Simulation summary

ZrRb₂Cl₄Br₂ (space group I4/m, No. 87), (101) face, 17.9 Å thick film | DFT (LDA) | valence band maximum below the vacuum level 6.80 eV
Fe₂CuS₃ (space group Pnma, No. 62), Hᵢ⁰, simulation box of 24 atoms | PBEsol+DMFT | largest long-lived d-shell local moment in the paramagnetic state 0.598 μ_B | maximum instantaneous local moment of a d shell 1.893 μ_B